molybdenum sulfide MoS₂, S PKA, 2H, PKA with 3 Mo neighbours, 150 atoms, T = 0 K, r2SCAN+rVV10 lattice, ≈3° from the reverse of one bond vector, 98° from the closest bond vector, θc = 133°, passing 0.2 Å from the S atom 4.8 Å ahead, one run with E_PKA = 9.09 eV / RPBE on r²SCAN geometries (remark: not checked against measurements) / highest potential energy of any trajectory frame, referenced to the ideal crystal 7.94 eV
InGaAs2, recoiling As atom, CuAu-ordered zinc blende structure, bonded to 2 Ga and 2 In, 144-atom cell at 0 K, kicked about 3° off [1-11], 5° from pointing at a bonded neighbour, on a line that passes 0.2 Å from the Ga atom 2.5 Å ahead, one trajectory after a recoil of 9.95 eV / r²SCAN molecular dynamics / potential energy relative to the perfect crystal at 61.89 fs 3.40 eV / potential energy relative to the perfect crystal at 90.39 fs 5.91 eV / potential energy relative to the perfect crystal at 137.12 fs 6.71 eV / potential energy relative to the perfect crystal at 204.62 fs 7.50 eV / potential energy relative to the perfect crystal at 302.12 fs 6.86 eV / potential energy relative to the perfect crystal at 452.12 fs 6.89 eV
Sb₂Te₃, Te PKA, tetradymite structure, primary knock-on atom coordinated by 3 Sb, 140-atom simulation cell at 0 K with the r2SCAN+rVV10 lattice, Miller-Bravais recoil direction [0.09 0.91 -1 0.08], 16° from the nearest bond direction, straight-line path passing 0.8 Å from the Sb atom 2.9 Å ahead, single 17.2 eV recoil event / r2SCAN (remark: not checked against measurements) / highest potential energy of any trajectory frame, referenced to the ideal crystal 10.39 eV
indium phosphide InP (F4̄3m), P PKA, one simulation of a primary knock-on atom with 4 bonds to indium, 0 K cell of 144 atoms, launched with 17.2 eV roughly 3° off [1̄1̄1̄] and 3° from head-on toward a bonded neighbor, launch line passing 0.1 Å from the indium atom 2.5 Å ahead / PBEsol on r²SCAN geometries (remark: not checked against measurements; may be off, as a trajectory didn't conserve energy well) / highest potential energy of any trajectory frame, referenced to the ideal crystal 13.02 eV
SiO2, recoiling O atom, α-quartz structure, bonded to 2 Si, 180-atom cell at 0 K, kicked about 3° off the line of one of its bonds, towards that neighbour, 3° from pointing at a bonded neighbour, 71° from the c axis, on a line that passes 0.1 Å from the Si atom 1.6 Å ahead, one trajectory after a recoil of 51.4 eV / RPBE on r²SCAN geometries (remark: not checked against measurements; the pseudopotentials are a few % off in the closest collision) / highest potential energy of any trajectory frame, referenced to the ideal crystal 35.22 eV
BN (F4̄3m), N PKA, one simulation of a primary knock-on atom with 4 bonds to boron, 0 K cell of 184 atoms, launched with 97.2 eV roughly 3° off [1̄1̄1̄] and 3° from head-on toward a bonded neighbor, launch line passing 0.1 Å from the boron atom 1.6 Å ahead / PBEsol on r²SCAN geometries (remark: not checked against measurements) / highest potential energy of any trajectory frame, referenced to the ideal crystal 64.51 eV
gallium antimonide GaSb (F4̄3m), Ga PKA, one simulation of a primary knock-on atom with 4 bonds to antimony, 0 K cell of 144 atoms, launched with 13.1 eV roughly 3° off [100] and 53° from head-on toward a bonded neighbor, launch line passing 2.0 Å from the antimony atom 4.7 Å ahead / r2SCAN (remark: not checked against measurements) / highest potential energy of any trajectory frame, referenced to the ideal crystal 11.40 eV
tungsten sulfide WS₂, S PKA, 2H phase, CN = 3 (W), 150-atom supercell, T = 0 K, r2SCAN+rVV10 lattice parameters, v₀ ∥ [0.8 -1 0.2 -0.14], 60° from a bond axis, miss distance 1.4 Å to the S atom 2.8 Å ahead, single MD trajectory, 14.3 eV PKA / r²SCAN molecular dynamics / potential energy relative to the perfect crystal at 3.65 fs 0.69 eV / potential energy relative to the perfect crystal at 6.16 fs 1.73 eV / potential energy relative to the perfect crystal at 8.78 fs 3.05 eV / potential energy relative to the perfect crystal at 11.56 fs 4.42 eV / potential energy relative to the perfect crystal at 17.73 fs 6.57 eV / potential energy relative to the perfect crystal at 26.43 fs 7.45 eV
aluminum antimonide AlSb (F4̄3m), Sb PKA, one 24.8 eV recoil event along [-0.08 -1 -0.75] in a 144-atom cell at 0 K, 4-fold coordinated by Al, launched 33° from the vector to a bonded neighbour, initial line of flight passing 0.7 Å from the Sb atom 4.3 Å ahead / HSE06 on r²SCAN geometries (remark: not checked against measurements) / highest potential energy of any trajectory frame, referenced to the ideal crystal 19.95 eV
aluminum arsenide AlAs (F4̄3m), Al PKA, one simulation of a primary knock-on atom with 4 bonds to arsenic, 0 K cell of 144 atoms, launched with 24.8 eV roughly 3° off [100] and 53° from head-on toward a bonded neighbor, launch line passing 1.8 Å from the arsenic atom 4.3 Å ahead / PBEsol on r²SCAN geometries (remark: not checked against measurements) / highest potential energy of any trajectory frame, referenced to the ideal crystal 16.08 eV